Calculated properties

crystal & symmetry & case & theory & remark & result \\
\hline
Ag6BiSbS4Se4 & P1 & - & PBEsol & - & DOS within ~0.4 eV of E_F 0.429 states/eV per atom; ΔH_mix relative to Ag3SbS2Se2 (C2) and Ag3BiS2Se2 (C2) 5.156 meV/atom \\
Heusler NbRu2Al & - & Al-site Pt (Pt(Al)), sublattice concentration 1/8 & PBEsol & - & DOS within ~0.4 eV of E_F 0.382 states/eV per atom \\
Pd3In7 & Im-3m, #229 & Pd-site Ga (Ga(Pd)), sublattice concentration 1/12 & r2SCAN & - & DOS within ~0.4 eV of E_F 0.222 states/eV per atom \\
MgScRuIrZn2 & P1, #1 & - & r2SCAN & - & DOS within ~0.4 eV of E_F 0.461 states/eV per atom; ΔH_mix relative to Mg2RuIrZn2 (Amm2) and Sc2RuIrZn2 (Amm2) -14.73 meV/atom \\
NbNiB2 & Pnma, #62 & Ni-site Al (Al(Ni)), x_Al = 25% & SCAN+rVV10 & - & DOS within ~0.4 eV of E_F 0.288 states/eV per atom \\
Sc4AsSb3 & Cmmm & Se substituting for As, 1 in 4 & HSE06 & - & DOS within ~0.4 eV of E_F 0.146 states/eV per atom \\
Ba4TiRu3O12 & R-3m, #166 & - & PBEsol & - & DOS within ~0.4 eV of E_F 0.448 states/eV per atom; spin polarization near E_F -14.61 %; maximum atom-resolved spin moment 0.660 Bohr magnetons \\
hexagonal close-packed Al & - & substitutional Au atom (Au(Al)), sublattice concentration 1/36 & WC & doubtful & DOS within ~0.4 eV of E_F 0.376 states/eV per atom \\